{"compound": "the first transition state in the aqueous cleavage of the Zr-O bond of Zr(OH)3-OZr(OH)3 (a cluster model of ZrO2) by acetic acid", "system": "3 further explicit waters, etchant at 1 mol/L, a path on which the metal first binds the new group; at this point: Zr-O forms and H transfer", "method": "ωB97M-V/SMD//B3LYP-D4", "Wiberg bond index of the Zr–O bond to the leaving group": 0.45, "intrinsic atomic orbital partial charge on the central zirconium atom [e]": 1.79, "leaving O atom charge (IAO) [e]": -0.82, "WBI of the forming Zr–O bond": 0.04}
{"compound": "first intermediate in the cleavage of the Zr–O bond of the ZrO2 cluster model Zr(OH)3-OZr(OH)3 by HF2⁻ in water", "system": "6 further explicit waters, etchant at 1 mol/L, a path on which the metal first binds the new group; at this point: with the bond whole and a new group other than water on the metal", "method": "ωB97M-V/SMD//B3LYP-D4", "Wiberg bond index of the Zr–O bond to the leaving group": 0.48, "intrinsic atomic orbital partial charge on the central zirconium atom [e]": 1.76, "leaving O atom charge (IAO) [e]": -0.82, "bond order (Wiberg) of the new Zr–F linkage": 0.54}
{"compound": "first intermediate in the aqueous cleavage of the Zr-O bond of ZrF3-OSi(OH)3 (a cluster model of a silicate of Zr) by F⁻", "system": "3 further explicit waters, etchant at 1 mol/L, a path on which the metal first binds the new group; at this point: with the bond whole and a new group other than water on the metal", "method": "ωB97M-V/SMD//B3LYP-D4", "Wiberg bond index of the Zr–O bond to the leaving group": 0.71, "intrinsic atomic orbital partial charge on the central zirconium atom [e]": 1.84, "leaving O atom charge (IAO) [e]": -0.98}